Computed values

compound; system; theory; remark; Fermi contact contribution to the ⁶³Cu hyperfine coupling [MHz]
α-alumina; carbon incorporated on the oxygen sublattice paired with interstitial copper, charge +1, spin 1, about C1 symmetry, nucleus: Cu with 1 C at 1.89 Å, 5 O at 1.98 to 2.11 Å and 2 Al at 2.21 to 2.27 Å, part of the defect, 1.89 Å from the atom with the most spin; HSE06; "transition-metal guests' couplings missed their lab check; much of the isotropic part may be the PAW potential's error; the orbital term is left out, and may be large"; 116